Calculated properties

Crystal & Space group & System & Theory & Remark & Result \\
\hline
TiPdSi & P6$_{3}$mc & - & r2SCAN-L & - & mean atomic volume 15.3 Å3/atom \\
LaYP$_{2}$ & P4/mmm & - & WC & - & density of states within about 0.4 eV of the Fermi energy 0.157 states/eV per atom \\
Li$_{2}$LaPd$_{2}$ & Fmmm & - & r2SCAN+SOC & - & density of states within about 0.4 eV of the Fermi energy 0.379 states/eV per atom \\
RuPdGa$_{2}$ & P4/mmm & - & LDA (VWN) & doubtful & mean Fermi speed 5.308 10⁵ m/s \\
ordered Sn$_{0.125}$Ge$_{0.25}$Si$_{0.625}$ & R3m & - & GFN1-xTB (tight binding) & - & mean atomic volume 23.6 Å3/atom \\
Ag$_{2}$NaIrH$_{6}$ & Fm$\bar{3}$m & - & AK13 & doubtful & electron band mass 1.06 m0 \\
Li2Hg2PSb & R3m & - & BLYP & - & density of states within about 0.2 eV of the Fermi energy 0.099 states/eV per atom \\
MoRu$_{3}$ & P6$_{3}$/mmc & - & PBEsol & - & theoretical electronic band gap 0.00 eV \\
Nb$_{2}$Ru$_{5}$Ir & Amm2 & - & r2SCAN+D3(BJ)-ATM & - & density of states within about 0.2 eV of the Fermi energy 1.230 states/eV per atom \\
ScAu$_{2}$Zn & Fm$\bar{3}$m & - & r²SCAN & - & cell parameter a 6.526 Å; calculated density 12.05 g/cm³; mean distance to the closest neighbouring atom 2.826 Å \\
Al$_{2}$B$_{2}$SbAs$_{3}$ & Cm & - & HSE06 & - & ΔH$_{f}$ -0.01 eV/atom \\
hexagonal diamond elemental silicon & - & -2% biaxial strain in the (11-20) plane & PBEsol & - & strain energy per atom 10.46 meV/atom; average in-plane stress (tensile positive) -4.212 GPa \\
EuMnSbF & Pmmn & at 1.5 GPa & r²SCAN & - & largest local spin magnetic moment μ$_{spin}$ 6.787 μ_B \\
MgInGaO$_{4}$ & R3m & -3% biaxial strain in the (0001) plane & r²SCAN & - & theoretical minimum vertical band gap 3.005 eV \\
GaAl$_{3}$As$_{2}$PSb & Pm & +1% biaxial strain in the (001) plane, other dimensions held & HSE06 & - & theoretical minimum vertical band gap 0.909 eV; strain energy per atom 2.564 meV/atom; average in-plane stress (tensile positive) 1.688 GPa \\
Hf$_{2}$Cd & I4/mmm & on the lattice of Hf2Sb & PBEsol+SOC & - & density of states within about 0.2 eV of the Fermi energy 1.079 states/eV per atom; mean Fermi speed 3.431 10⁵ m/s \\
Y$_{6}$BiO$_{12}$ & R$\bar{3}$ & - & LDA & - & mean atomic volume 13.4 Å3/atom \\
Ag$_{2}$CuAsS$_{4}$ & I$\bar{4}$ & - & r²SCAN & - & ΔH$_{f}$ -0.21 eV/atom \\
InGaPSb & R3m & +1.2% uniaxial strain along [0001] & r²SCAN & - & lowest zone-centre optic mode frequency (negative when imaginary) 35.39 cm-1 \\
L12 Ni$_{3}$Ga & - & - & AM05 & - & mean atomic volume 10.9 Å3/atom \\
B2 rhodium aluminide & Pm$\bar{3}$m & +1% biaxial strain in the (111) plane & LDA & - & mean atomic volume 13.1 Å3/atom \\
Ru$_{4}$CN$_{2}$O & P2/m & - & HSE06 & - & theoretical electronic band gap 0.00 eV \\
Ti2IrNi3 & R-3m & - & HISS & - & theoretical electronic band gap 0.00 eV \\
Li$_{2}$TiF$_{6}$ (lithium hexafluorotitanate) & Fm$\bar{3}$m & - & PBEsol & - & lowest zone-centre optic mode frequency (negative when imaginary) -223.1 cm-1; mean electronic dielectric constant ε$_{∞}$ 2.346; strong-absorption onset (α = 10 μm⁻¹) 5.119 eV; R(589 nm) 6.164 %; real part of the complex refractive index at 589 nm 1.661; k at 589 nm 0.000 \\
Na2LiTaO4 & Cm & - & SevenNet-l3i5 (machine-learned potential) & - & mean atomic volume 11.8 Å3/atom \\
Au$_{2}$Ni$_{3}$ & I4/mmm & at 3 GPa & PBEsol & - & mean atomic volume 12.8 Å3/atom \\
NaRbKSb & F-43m & - & HSE06 & - & theoretical minimum vertical band gap 0.670 eV \\
Cd$_{3}$ZnTeS$_{3}$ & Pmm2 & - & PBEsol & doubtful & directional harmonic mean hole mass ⟨1/m$_{h}$*⟩⁻¹ 0.224 m0 \\
Ga$_{2}$Al$_{2}$N$_{3}$P & P3m1 & +2.4% uniaxial strain along [1-100], other dimensions held & HISS & - & theoretical electronic band gap 0.00 eV \\
Ti$_{2}$TaGe$_{6}$ & C222 & - & PET-MAD-S 1.6 (machine-learned potential) & - & compression modulus 118 GPa \\
Ba$_{4}$Zn$_{2}$Sb$_{3}$P & Cm & - & PBEsol & - & ΔH$_{f}$ -0.89 eV/atom \\
CdNiC$_{2}$O$_{6}$ & R$\bar{3}$ & - & r²SCAN & doubtful & electron band mass 6.62 m0 \\